DFT results

| Compound | Method | Remark | Result |
|---|---|---|---|
| amorphous Hf44Zr32Al16Ta8 oxide | r²SCAN+rVV10 | a learned potential made the glass | mean Z*_Al 3.09 e; mean Z*_Hf 4.96 e; mean Z*_O -2.43 e; mean Z*_Ta 5.93 e; mean Z*_Zr 5.05 e |
| a-Si$_{0.95}$Zr$_{0.05}$O$_{0.07}$N$_{1.29}$ | r²SCAN+rVV10 | a learned potential made the glass | mean Z*_N -2.51 e; mean Z*_O -2.06 e; mean Z*_Si 3.32 e; mean Z*_Zr 4.56 e |
| amorphous In34Sn34Zn32 oxide | r²SCAN+rVV10 | a learned potential made the glass | mean Z*_In 3.28 e; mean Z*_O -2.11 e; mean Z*_Sn 4.04 e; mean Z*_Zn 2.17 e |
| a-La$_2$O$_3$–HfO$_2$–ZrO$_2$ (29.9 mol% La$_2$O$_3$, 48.1 mol% HfO$_2$, 22.1 mol% ZrO$_2$) | r²SCAN+rVV10 | a learned potential made the glass | mean Z*_Hf 4.89 e; mean Z*_La 4.21 e; mean Z*_O -2.59 e; mean Z*_Zr 4.93 e |
| a-MgO–Al$_2$O$_3$–SiO$_2$ (47.3 mol% MgO, 21.2 mol% Al$_2$O$_3$, 31.5 mol% SiO$_2$) | r²SCAN+rVV10 | a learned potential made the glass | mean Z*_Al 2.67 e; mean Z*_Mg 2.03 e; mean Z*_O -1.75 e; mean Z*_Si 3.05 e |
| a-In$_2$O$_3$-ZnO (molar ratio 57.5:42.5) | r²SCAN+rVV10 | a learned potential made the glass | mean Z*_In 3.22 e; mean Z*_O -2.14 e; mean Z*_Zn 2.14 e |
| amorphous Hf55Ti45 oxide | r²SCAN+rVV10 | a learned potential made the glass | mean Z*_Hf 5.24 e; mean Z*_O -2.56 e; mean Z*_Ti 4.99 e |
| a-HfO$_2$–SiO$_2$–Ta$_2$O$_5$ (57.6 mol% HfO$_2$, 37.7 mol% SiO$_2$, 4.7 mol% Ta$_2$O$_5$) | r²SCAN+rVV10 | a learned potential made the glass | mean Z*_Hf 4.69 e; mean Z*_O -2.13 e; mean Z*_Si 3.53 e; mean Z*_Ta 5.30 e |
| amorphous Pb40Bi35Ga25 oxide | r²SCAN+rVV10 | a learned potential made the glass | mean Z*_Bi 3.69 e; mean Z*_Ga 2.97 e; mean Z*_O -2.42 e; mean Z*_Pb 2.81 e |
| a-Hf$_{0.6}$Al$_{0.2}$Zr$_{0.14}$Si$_{0.06}$O$_{0.78}$N$_{0.75}$ | r²SCAN+rVV10 | a learned potential made the glass | mean Z*_Al 2.96 e; mean Z*_Hf 4.76 e; mean Z*_N -3.12 e; mean Z*_O -2.59 e; mean Z*_Si 3.30 e; mean Z*_Zr 4.93 e |
| a-Si$_{0.6}$B$_{0.22}$Al$_{0.18}$O$_{0.88}$N$_{0.61}$ | r²SCAN+rVV10 | a learned potential made the glass | mean Z*_Al 2.72 e; mean Z*_B 2.08 e; mean Z*_N -2.10 e; mean Z*_O -1.78 e; mean Z*_Si 3.19 e |
| a-Ge$_{17}$S$_{83}$ (at.%) | r²SCAN+rVV10 | a learned potential made the glass | mean Z*_Ge 2.37 e; mean Z*_S -0.49 e |
| a-Ta$_2$O$_5$–Al$_2$O$_3$–Ga$_2$O$_3$ (69 mol% Ta$_2$O$_5$, 26 mol% Al$_2$O$_3$, 5 mol% Ga$_2$O$_3$) | r²SCAN+rVV10 | a learned potential made the glass | mean Z*_Al 3.20 e; mean Z*_Ga 3.31 e; mean Z*_O -2.29 e; mean Z*_Ta 5.85 e |
| amorphous Si50Ca27B14Y9 oxynitride with 39% N | r²SCAN+rVV10 | a learned potential made the glass | mean Z*_B 1.85 e; mean Z*_Ca 2.41 e; mean Z*_N -2.23 e; mean Z*_O -1.95 e; mean Z*_Si 3.11 e; mean Z*_Y 3.63 e |
| amorphous Hf40Ta35Si25 oxide | r²SCAN+rVV10 | a learned potential made the glass | mean Z*_Hf 4.95 e; mean Z*_O -2.26 e; mean Z*_Si 3.70 e; mean Z*_Ta 5.71 e |
| a-HfO$_2$–SiO$_2$–ZrO$_2$ (46 mol% HfO$_2$, 36 mol% SiO$_2$, 18 mol% ZrO$_2$) | r²SCAN+rVV10 | a learned potential made the glass | mean Z*_Hf 4.79 e; mean Z*_O -2.18 e; mean Z*_Si 3.53 e; mean Z*_Zr 4.82 e |
| a-Al$_2$O$_3$–SiO$_2$–MgO (47.1 mol% Al$_2$O$_3$, 42.6 mol% SiO$_2$, 10.3 mol% MgO) | r²SCAN+rVV10 | a learned potential made the glass | mean Z*_Al 2.76 e; mean Z*_Mg 2.04 e; mean Z*_O -1.74 e; mean Z*_Si 3.13 e |
| a-HfO$_2$–Ta$_2$O$_5$–Lu$_2$O$_3$ (60.1 mol% HfO$_2$, 21 mol% Ta$_2$O$_5$, 18.9 mol% Lu$_2$O$_3$) | r²SCAN+rVV10 | a learned potential made the glass | mean Z*_Hf 5.04 e; mean Z*_Lu 3.87 e; mean Z*_O -2.46 e; mean Z*_Ta 5.73 e |
| amorphous As10Se90 | r²SCAN+rVV10 | a learned potential made the glass | mean Z*_As 1.55 e; mean Z*_Se -0.17 e |
| amorphous Ta51Al49 oxide | r²SCAN+rVV10 | a learned potential made the glass | mean Z*_Al 3.10 e; mean Z*_O -2.13 e; mean Z*_Ta 5.40 e |
| a-TiO$_2$–Al$_2$O$_3$–Nb$_2$O$_5$ (67.5 mol% TiO$_2$, 20.5 mol% Al$_2$O$_3$, 11.9 mol% Nb$_2$O$_5$) | r²SCAN+rVV10 | a learned potential made the glass | mean Z*_Al 3.33 e; mean Z*_Nb 5.77 e; mean Z*_O -2.34 e; mean Z*_Ti 4.86 e |
| a-Si$_{0.76}$La$_{0.24}$O$_{1.41}$N$_{0.31}$ | r²SCAN+rVV10 | a learned potential made the glass | mean Z*_La 3.90 e; mean Z*_N -2.25 e; mean Z*_O -1.91 e; mean Z*_Si 3.24 e |
| a-Zr$_{0.67}$Al$_{0.33}$O$_{0.75}$N$_{0.72}$ | r²SCAN+rVV10 | a learned potential made the glass | mean Z*_Al 2.89 e; mean Z*_N -3.15 e; mean Z*_O -2.57 e; mean Z*_Zr 4.85 e |
| a-In$_{18}$Ge$_{28}$Se$_{54}$ (at.%) | r²SCAN+rVV10 | a learned potential made the glass | mean Z*_Ge 2.07 e; mean Z*_In 3.14 e; mean Z*_Se -2.15 e |
| a-ZrO$_2$-HfO$_2$ (molar ratio 67:33) | r²SCAN+rVV10 | a learned potential made the glass | mean Z*_Hf 5.07 e; mean Z*_O -2.57 e; mean Z*_Zr 5.17 e |
| a-ZrO$_2$–Ta$_2$O$_5$–SiO$_2$–Y$_2$O$_3$ (58.5 mol% ZrO$_2$, 15.2 mol% Ta$_2$O$_5$, 19.5 mol% SiO$_2$, 6.7 mol% Y$_2$O$_3$) | r²SCAN+rVV10 | a learned potential made the glass | mean Z*_O -2.40 e; mean Z*_Si 3.67 e; mean Z*_Ta 5.76 e; mean Z*_Y 3.99 e; mean Z*_Zr 5.17 e |
| amorphous As43S40Se17 | r²SCAN+rVV10 | a learned potential made the glass | mean Z*_As 1.76 e; mean Z*_S -1.40 e; mean Z*_Se -1.15 e |
| a-La$_{0.29}$Hf$_{0.26}$Al$_{0.24}$Zr$_{0.21}$O$_{1.58}$N$_{0.1}$ | r²SCAN+rVV10 | a learned potential made the glass | mean Z*_Al 2.87 e; mean Z*_Hf 4.75 e; mean Z*_La 4.19 e; mean Z*_N -2.97 e; mean Z*_O -2.42 e; mean Z*_Zr 4.80 e |
| a-As$_{28}$Se$_{72}$ (at.%) | r²SCAN+rVV10 | a learned potential made the glass | mean Z*_As 1.68 e; mean Z*_Se -0.65 e |
| a-ZrO$_2$–TiO$_2$ (55 mol% ZrO$_2$, 45 mol% TiO$_2$) | r²SCAN+rVV10 | a learned potential made the glass | mean Z*_O -2.59 e; mean Z*_Ti 4.98 e; mean Z*_Zr 5.36 e |
| a-Ge$_{28}$Te$_{45}$Se$_{10}$S$_{17}$ (at.%) | r²SCAN+rVV10 | a learned potential made the glass | mean Z*_Ge 2.33 e; mean Z*_S -1.90 e; mean Z*_Se -1.57 e; mean Z*_Te -0.40 e |
| a-Si$_{20}$Sb$_{28}$Te$_{30}$Se$_{22}$ (at.%) | r²SCAN+rVV10 | a learned potential made the glass | mean Z*_Sb 1.33 e; mean Z*_Se -1.76 e; mean Z*_Si 1.99 e; mean Z*_Te -1.30 e |